Crystal, Space group, Method, Result
CuRuMgSc, "F-43m, #216", r2SCAN, reflectivity at 450 nm 48 %; reflectivity at 550 nm 54 %; reflectivity at 633 nm 57 %; reflectivity at 650 nm 57 %
CsSrLaBr6, P-31c, r²SCAN+rVV10, distance between the nearest lanthanum and bromine atoms 2.95 Å; distance between the nearest strontium and bromine atoms 3.04 Å; distance between the nearest cesium and bromine atoms 3.57 Å
C6H15Cu6NS5, "P-1, #2", r²SCAN+SOC, spin-orbit-induced spin splitting in the valence band 0.00 meV; linear-in-k valence-band spin-splitting parameter 0.00 eV Å; conduction-band spin splitting 0.00 meV; spin-splitting strength α in the conduction band 0.00 eV Å
GaPtY2, "P4/mmm, #123", r2SCAN, interband part of Im ε(ω) at a photon energy of 0.5 eV 74; interband part of Im ε(ω) at a photon energy of 0.75 eV 28; interband part of Im ε(ω) at a photon energy of 1 eV 19; interband part of Im ε(ω) at a photon energy of 1.25 eV 15; interband part of Im ε(ω) at a photon energy of 1.5 eV 15; interband part of Im ε(ω) at a photon energy of 2 eV 15
Bi2La2Sr, "P4/mbm, #127", r²SCAN+rVV10, ΔE_f -1.06 eV per atom
MgSc3C, "C2/m, #12", r2SCAN, average volume per atom 20.1 A^3/atom
PdRhTi2, "P4/mmm, #123", r2SCAN, second-order elastic constant C11 299 GPa; second-order elastic constant C12 91.7 GPa; second-order elastic constant C13 144 GPa; second-order elastic constant C33 275 GPa; second-order elastic constant C44 68.9 GPa; second-order elastic constant C66 36.5 GPa
AgCa2Ge2Si, "Fmmm, #69", r2SCAN, bare Drude plasma energy 1.99 eV; smallest principal value of unscreened ħω_p 1.57 eV; lowest plasmon frequency 13.28 eV; percentage of solar radiation absorbed by an opaque slab 56 %; visible light transmission (VLT) through a 10 nm film 21 %; width of the hyperbolic region 0.00 eV
Ra2YCo3O7, P2/m, r²SCAN+U, 6d-projected local density of states at the Fermi level per eV per radium atom 0.003; 4d-projected local density of states at the Fermi level per eV per yttrium atom 0.006; 3d-projected local density of states at the Fermi level per eV per cobalt atom 0.094; 2p-projected local density of states at the Fermi level per eV per oxygen atom 0.077
In3CoTi4, "P4/mmm, #123", r2SCAN, fractional change in magnetic moment per fractional change in volume 3.30; B 107 GPa
GaZnIrCa, "Cmc2_1, #36", r2SCAN, average partial charge on calcium by Bader partitioning 1.39 e; average partial charge on iridium by Bader partitioning -1.54 e; average partial charge on zinc by Bader partitioning 0.05 e; average partial charge on gallium by Bader partitioning 0.10 e
Nb3SeI6Br, "P3m1, #156", r²SCAN+rVV10 shifted to the HSE06 gap, n_⊥c (λ = 589 nm) 3.25; refractive index along the c axis at 589 nm 2.22
Au2PtSc, "P4mm, #99", r2SCAN, plasma frequency ω_p 5.08 eV; root-mean-square Fermi velocity 8.17 ×10⁵ m/s; resistivity–mean free path product (ρλ) 15.9 ×10⁻¹⁶ Ω m²; smallest intraband plasma frequency 4.36 eV; Drude plasma energy (maximum over directions) 5.40 eV; best-axis ρλ 14.2 ×10⁻¹⁶ Ω m²
Zn4HfY3, "P4/mmm, #123", r2SCAN, modulus of rigidity 41.2 GPa; Young's modulus E 105 GPa; Poisson's ratio 0.27; volumetric mass density 6.90 g/cm^3; B 76.3 GPa; universal anisotropy 0.93
cuprous bromide-IV, "P4/nmm, #129", r²SCAN+rVV10 shifted to the HSE06 gap, calculated absorption threshold measured from the band-gap energy 0.03 eV; photon energy hν at the 10 per micron onset of direct absorption 4.41 eV; direct absorption coefficient at 589 nm 0.00 per μm; ideal solar cell efficiency for a 0.5 μm thick absorber with direct absorption only 10.5 %
ordered La3Mg1.5Zn0.5, "P2_1/m, #11", r2SCAN, magnetisation μ_0M 0.015 T; spin polarization ratio at the Fermi level 1 %